crystal  symmetry  system  functional  remark  quadrupole coupling eQVzz/h of ¹¹⁵In [MHz]  net spin on the atom (in its Voronoi cell) [electrons]
InGaZnO4  P2/m  Al on Ga's site next to interstitial O, Ga and Zn ordered in rows, charge +1, spin 1/2, about Cs symmetry, nucleus: In with 6 O at 2.16 to 2.24 Å, 4.62 Å from the atom with the most spin  DD-PBE0 on HSE06 geometries  -  186  -0.001
bixbyite indium sesquioxide  Ia-3  In-site Ca, charge +1, spin 1, on the In site with 6 O at a mean 2.18 Å, about Ci symmetry, nucleus: In with 6 O at 2.11 to 2.24 Å, 2.23 Å from the atom with the most spin, mean of 2 alike  DD-PBE0 on HSE06 geometries  a lower, rearranged state exists  178  -0.006